polar orthorhombic HfO2 (space group No. 29), Zr_Hf–V_O center, defect charge -1, S = 1/2, O position (4 × Hf, d_avg = 2.18 Å), ~C1 point symmetry by r²SCAN on HSE06 geometries (remark: the electron may be partly the host's own) → total spin-up minus spin-down population of the Hf atoms 0.36 electrons, total spin-up minus spin-down population of the O atoms 0.28 electrons, total spin-up minus spin-down population of the Zr atoms 0.36 electrons
alpha-Al2O3, Ir_i center, charge 0, spin 1/2, about C1 symmetry, nucleus: O with 3 Al at 1.84 to 1.88 Å and 1 Ir at 2.01 Å, 2.01 Å from the atom with the most spin by HSE06 (remark: this charge is never the stable one) → net p-electron spin within the atom's projector augmented-wave sphere 0.042 electrons
HfSiO4 (space group No. 141), interstitial Co diffusion, path: the lowest for long-range travel along one line, charge 0 by HSE06 (remark: a rival form or path lies close; the supercell may bias an open shell's anisotropy; not checked against measurements) → ΔP_min, lowest principal value of the transition-state elastic dipole tensor less the orientational average of the ground-state one (P > 0 for expansion) -2.4 eV, intermediate principal component of the activation elastic dipole, saddle point minus orientation-averaged ground state (positive if it expands the crystal) -0.6 eV, ΔP_max, largest principal elastic dipole of the transition state after subtracting the orientation-averaged ground-state dipole (positive for dilatation of the crystal) 3.4 eV
the reaction SiH4* → SiH3* + H* on Si-terminated tetragonal MoSi2(112) precovered with 9.7 CO per nm², 1.24 nm² cell by r²SCAN+rVV10//rev-vdW-DF2 (remark: the same calculation in rev-vdW-DF2 missed its lab check on clean surfaces' barriers; the layer has a lower arrangement that the search missed; the surface itself rearranges; may include a further rebuilding of the surface; the top lies below the separated reactants or products) → transition-state energy referenced to the vapor-phase reactant 0.67 eV